{"formula": "NbS2Cl2", "sg": "C2/m", "case": "isolated sheet, 1-layer", "xc": "LDA", "remark": "doubtful: it includes the strain energy of another functional's geometry", "ΔEf [eV atom⁻¹]": -1.24}
{"formula": "ordered Si0.5Ge0.375Sn0.125", "sg": "P3m1", "xc": "PBEsol", "electronic density of states near the Fermi level (within about 0.4 eV) [states/eV per atom]": 0.085}
{"formula": "hafnium vanadium oxide HfVO4", "sg": "Cmmm", "case": "(100)-oriented surface, slab thickness = 9.8 Å", "xc": "PBEsol", "electronic density of states near the Fermi level (within about 0.2 eV) [states/eV per atom]": 0.288, "spin polarization near EF [%]": 100, "maximum atom-resolved spin moment [Bohr magnetons]": 1.183}
{"formula": "PbB2C2", "sg": "I4/mcm", "xc": "PBEsol", "bulk modulus [GPa]": 123}
{"formula": "Ga2AlN2P", "sg": "Cm", "xc": "PBE", "VRH shear modulus G [GPa]": 72.76, "E_VRH [GPa]": 181.7, "Poisson's ratio from the Hill-averaged bulk and shear moduli": 0.248, "Vickers hardness predicted by an empirical model [GPa]": 10.99}
{"formula": "sodium vanadium oxide Na3VO4", "sg": "I-42m", "case": "neutral vacancy on the vanadium sublattice, 32 atoms/cell", "xc": "PBEsol", "total magnetization of the cell [Bohr magnetons]": 1, "maximum atom-resolved spin moment [Bohr magnetons]": 0.177}
{"formula": "wurtzite MgTe(11-20)", "sg": "P63mc", "case": "slab thickness = 11.4 Å", "xc": "PBE+D3(BJ)", "EA [eV]": 3.16}
{"formula": "HfWCGe", "sg": "R3m", "case": "N on the C site, substitution level 1/7", "xc": "PBEsol", "substitution energy [eV]": -0.62}
{"formula": "intermetallic NbCu2", "sg": "Fd-3m", "xc": "PBEsol", "remark": "doubtful", "electronic density of states near the Fermi level (within about 0.4 eV) [states/eV per atom]": 1.299}
{"formula": "intermetallic AuInSn2", "case": "(110) thin film, thickness: approx. 7 Å, indexing: ordered cell, substitution: Ag for outermost In", "xc": "PBE", "remark": "doubtful", "electronic density of states near the Fermi level (within about 0.2 eV) [states/eV per atom]": 0.484}
{"formula": "cadmium gallium aluminum telluride CdGaAlTe4", "sg": "C2", "xc": "PBEsol", "cell parameter a [Å]": 8.631, "cell length b [Å]": 11.83, "lattice constant c [Å]": 6.106, "mass per unit volume [g cm⁻³]": 5.417, "average nearest-neighbor distance ⟨dNN⟩ [Å]": 2.658, "mean Cd–neighbor distance (4 nearest neighbors) [Å]": 2.802}
{"formula": "scandium aluminum indium oxide Sc2AlInO6", "sg": "R3", "xc": "MACE-MPA-0 (machine-learned potential)", "VRH shear modulus G [GPa]": 84.21, "E_VRH [GPa]": 216.5, "maximum zone-centre phonon frequency ω_max of the modelled cell [1/cm]": 631.3, "mixing enthalpy with respect to R32 ScInO3 and R32 ScAlO3 [meV per atom]": -5.074, "Poisson's ratio from the Hill-averaged bulk and shear moduli": 0.286, "polycrystalline longitudinal elastic wave velocity vl [km/s]": 7.653}
{"formula": "ordered In0.5Ga0.5Sb", "sg": "P1", "case": "Hg on the In site (site 1 of 3), substitution level 1/6", "xc": "PBE+D3(BJ)", "remark": "doubtful: it includes the strain energy of another functional's geometry", "substitution energy [eV]": 0.70}
{"formula": "rock-salt NaCl", "sg": "Fm-3m", "case": "(110) surface, 15.8 Å film", "xc": "PBE", "EA [eV]": 1.93, "measured": "NaCl (Fm-3m): electron affinity 0.5 eV"}
{"formula": "CV2(11-20)", "sg": "P-3m1", "case": "slab thickness = 7.2 Å", "xc": "PBEsol", "electronic density of states near the Fermi level (within about 0.2 eV) [states/eV per atom]": 0.658, "spin polarization near EF [%]": 16.70, "maximum atom-resolved spin moment [Bohr magnetons]": 0.520}
{"formula": "CrB-type HfNi(001)", "case": "slab thickness = 10.0 Å", "xc": "PBEsol", "surface energy [J/m²]": 2.24}